Simulation summary

Within r2SCAN ΔSCF on r2SCAN+rVV10 geometries, a surface Co atom (bonded to 9 Co, and to O of the adsorbate; 0.1 Å above the adsorbate-free surface's top heavy atom; one of 2 alike) beside intact adsorbed EtCOOH on bare Co(0001) (coverage 1.19 per nm²) (remark: its lab check passed, but had no case like this; its calibration, in a metal, may not carry over; about the mean of a spin-split line) is found to have a Co 2p3/2 core-level binding energy (CLBE, Fermi-level reference, aligned to one measured peak) of 778.25 eV.